First-principles data

cubic zinc-blende AlN with 8.33% of the cations substituted by Be and 8.33% by Sn, σ = 0, single SQS configuration, Al40Be4Sn4N48 / HSE06 on r²SCAN+rVV10 geometries (remark: this method missed its lab check) / computed band-gap energy (counting any defect levels) 3.86 eV
180° domain wall on (010) in polar orthorhombic (Pca21) Hf0.5Zr0.5O2, with the tetragonal pattern kept and the polar layers shifted by half a cell, cations ordered in planes that alternate along a / HSE06 on r²SCAN+rVV10 geometries (remark: not checked against measurements) / computed band-gap energy (of a single domain, on the supercell's k-mesh) 5.74 eV / computed band-gap energy (with the walls, on the supercell's k-mesh) 5.70 eV / valence-band edge shift with respect to the single domain 0.06 eV / CBM shift with respect to the single domain 0.01 eV
Fe-doped zinc-blende GaN (8.33% of cations replaced), σ = 0, single SQS configuration, Ga44Fe4N48 / HSE06 on r²SCAN+rVV10 geometries (remark: this method missed its lab check; an electronic state is unsure) / computed band-gap energy (counting any defect levels) 2.45 eV
In and Y co-doped wurtzite AlN (12.5% and 12.5% of cation sites, respectively), zero stress, one Al36In6Y6N48 SQS supercell, coherent switching path through the planar layered-hexagonal structure / HSE06 on r²SCAN+rVV10 geometries / computed band-gap energy (at the transition state) 3.11 eV
P42/nmc-phase ZrO2 whose cation sites are 3.12% Y and whose anion sites are 1.56% Cl, σ = 0, single SQS configuration, Zr31YO63Cl / DFT (r2SCAN) (remark: not checked against measurements) / computed band-gap energy (counting any defect levels) 4.51 eV
SrHfO3 (perovskite, 8 f.u.) with 1 In-for-Hf and 1 Nb-for-Hf substitutions, stress-free P-1 cell, most stable atomic arrangement found / DD-PBE0 on r²SCAN+rVV10 geometries (remark: not checked against measurements) / computed band-gap energy 4.82 eV
bilayer of BiTeBr (Te-Bi-Br from the bottom) in AbC AcB stacking, site order: bottom to top, uppercase = anion / DFT (LDA) (remark: not checked against measurements) / computed band-gap energy 1.03 eV
α-In2Se3-type monolayer of AlGaTe3 (Te-Al-Te-Ga-Te from the bottom), reversed polarity (4-fold metal at top), cell clamped to the polar one (4-fold metal at bottom) / HSE06 on r²SCAN+rVV10 geometries (remark: not checked against measurements; the polar form is unstable) / computed band-gap energy 1.29 eV
perovskite-phase SrZrO3 with 1 gallium substituted for zirconium and 1 hydrogen interstitial for every 8 formula units, most stable arrangement identified, P1 cell fully relaxed at 0 GPa / DD-PBE0 on r²SCAN+rVV10 geometries (remark: not checked against measurements) / computed band-gap energy 5.77 eV
antipolar orthorhombic (Pbca) ZrO2 with Sr on 3.12% of the cation sites and Ta on 6.25% of the cation sites, stress-free, one quasi-random Zr29Ta2SrO64 cell / HSE06 on r²SCAN+rVV10 geometries (remark: not checked against measurements) / computed band-gap energy (counting any defect levels) 5.11 eV
Ce-alloyed polar Pca2₁ ZrO2 with Ce on 12.5% of cation sites, (001) film, -2% biaxial strain, one Zr28Ce4O64 SQS, lowest-barrier unconstrained switching path found, 32 f.u. / HSE06 on r²SCAN+rVV10 geometries / computed band-gap energy (at the transition state) 4.05 eV
anatase-type TiO2 doped with 1 Ti-site Zn and 2 O-site F per 16 formula units, stress-free P-4m2 cell, most stable atomic arrangement found / DFT (PBEsol) (remark: not checked against measurements) / computed band-gap energy 2.04 eV
polar Pca2₁ orthorhombic Hf0.5Zr0.5O2, (101) film, -1% biaxial strain, one Hf16Zr16O64 SQS, lowest-barrier unconstrained switching path found, 32 f.u. / HSE06 on r²SCAN+rVV10 geometries / computed band-gap energy (at the transition state) 5.73 eV
Zn and Hf co-doped wurtzite Al0.67Sc0.33N (2.08% and 2.08% of cation sites, respectively), zero external stress, single Al30Sc16HfZnN48 SQS cell, lowest-lying free (unconstrained) switching path found, 48-f.u. cell / HSE06 on r²SCAN+rVV10 geometries / computed band-gap energy (at the transition state) 2.84 eV
zinc blende AlN with Be on 4.17% of the cation sites and Si on 4.17% of the cation sites, stress-free, one quasi-random Al44Be2Si2N48 cell / HSE06 on r²SCAN+rVV10 geometries (remark: this method missed its lab check) / computed band-gap energy (counting any defect levels) 3.97 eV
aluminum-doped, cation-deficient ZnO, hexagonal BN-like polymorph with planarity enforced, 8.33% dopant and 4.17% compensating vacancies on cation sites, σ = 0, single SQS configuration, Zn42Al4O48 / DFT (r2SCAN) (remark: the same calculation in HSE06 missed its lab check) / computed band-gap energy (counting any defect levels) 1.55 eV
vacancy-compensated In-doped zinc-blende Zn0.67Mg0.33O (In on 4.17% and vacancies on 2.08% of cation sites), σ = 0, single SQS configuration, Zn29Mg16In2O48 / HSE06 on r²SCAN+rVV10 geometries (remark: this method missed its lab check) / computed band-gap energy (counting any defect levels) 2.67 eV
layered hexagonal AlN alloyed with Mg and Ge (4.17% and 4.17% of the cation sublattice, respectively), flat layers imposed, σ = 0, single SQS configuration, Al44Mg2Ge2N48 / DFT (LDA) (remark: the same calculation in HSE06 missed its lab check) / computed band-gap energy (counting any defect levels) 2.80 eV
antipolar ZrO2 (orthorhombic, Pbca, No. 61) with cation-site occupancies of 3.12% Y and 3.12% Gd and a compensating O-site vacancy fraction of 1.56%, σ = 0, single SQS configuration, Zr30YGdO63 / r²SCAN+rVV10 (remark: not checked against measurements; 4f levels left out) / computed band-gap energy (counting any defect levels) 3.83 eV
wurtzite AlN with Zn on 16.7% of the cation sites and Ge on 16.7% of the cation sites, stress-free, one quasi-random Al32Zn8Ge8N48 cell, lowest unconstrained path found for polarization reversal in 48 formula units / HSE06 on r²SCAN+rVV10 geometries / computed band-gap energy (at the transition state) 3.08 eV
monoclinic HfO2, space group P21/c, with Al on 9.38% and P on 9.38% of cation sites, σ = 0, single SQS configuration, Hf26Al3P3O64 / DFT (PBEsol) (remark: not checked against measurements) / computed band-gap energy (counting any defect levels) 3.85 eV
layered hexagonal GaN alloyed with Zn and Si (8.33% and 8.33% of the cation sublattice, respectively), flat layers imposed, in-plane cell vectors of the wurtzite phase's (0001) plane scaled by +2% biaxial strain, one special quasi-random Ga40Zn4Si4N48 cell / HSE06 on r²SCAN+rVV10 geometries (remark: this method missed its lab check) / computed band-gap energy (counting any defect levels) 2.82 eV
cubic zinc-blende AlN with 16.7% of the cations substituted by Sr and 16.7% by Hf, σ = 0, single SQS configuration, Al32Sr8Hf8N48 / DFT (PBEsol) (remark: the same calculation in HSE06 missed its lab check) / computed band-gap energy (counting any defect levels) 1.80 eV
Mg and Ge co-doped wurtzite GaN (8.33% and 8.33% of cation sites, respectively), σ = 0, single SQS configuration, Ga40Mg4Ge4N48 / HSE06 on r²SCAN+rVV10 geometries (remark: this method missed its lab check) / computed band-gap energy (counting any defect levels) 2.88 eV
layered hexagonal ZnO doped with 25 cat% Be, held flat, in-plane cell vectors of the wurtzite phase's (0001) plane scaled by -2% biaxial strain, one special quasi-random Zn36Be12O48 cell / DFT (r2SCAN) (remark: the same calculation in HSE06 missed its lab check) / computed band-gap energy (counting any defect levels) 2.01 eV
vacancy-compensated Sc-doped zinc-blende Zn0.67Mg0.33O (Sc on 4.17% and vacancies on 2.08% of cation sites), σ = 0, single SQS configuration, Zn29Mg16Sc2O48 / HSE06 on r²SCAN+rVV10 geometries (remark: this method missed its lab check) / computed band-gap energy (counting any defect levels) 2.92 eV
a bilayer of H-MoSeTe (Se-Mo-Te from the bottom) on H-MoSeTe (Te-Mo-Se from the bottom) in AbA BaB stacking, sites lettered from the bottom, anions in capitals / rev-vdW-DF2 with spin-orbit coupling (remark: not checked against measurements) / computed band-gap energy 0.66 eV
gallium-doped, cation-deficient ZnO, hexagonal BN-like polymorph with planarity enforced, 4.17% dopant and 2.08% compensating vacancies on cation sites, σ = 0, single SQS configuration, Zn45Ga2O48 / r²SCAN+rVV10 (remark: the same calculation in HSE06 missed its lab check) / computed band-gap energy (counting any defect levels) 1.31 eV
a bilayer of WSSe (S-W-Se from the bottom) on WSSe (Se-W-S from the bottom) in AbA BcB stacking, under a vertical pressure of 4 GPa, sites lettered from the bottom, anions in capitals / HSE06 on r²SCAN+rVV10 geometries (remark: not checked against measurements) / computed band-gap energy 1.28 eV
single layer PbSnS2 of SnS type (upper: Sn and S, lower: Pb and S), after relaxation of an initially polar structure / DFT (LDA) (remark: not checked against measurements) / computed band-gap energy 1.25 eV
a bilayer of SnSSe (S-Sn-Se from the bottom) on HfSe2 in AbC AbC stacking, sites lettered from the bottom, anions in capitals, strained to a common lattice / HSE06 on r²SCAN+rVV10 geometries (remark: not checked against measurements) / computed band-gap energy 0.93 eV
zinc blende GaN with Be on 25% of the cation sites and Ge on 25% of the cation sites, stress-free, one quasi-random Ga24Be12Ge12N48 cell / HSE06 on r²SCAN+rVV10 geometries (remark: this method missed its lab check) / computed band-gap energy (counting any defect levels) 3.42 eV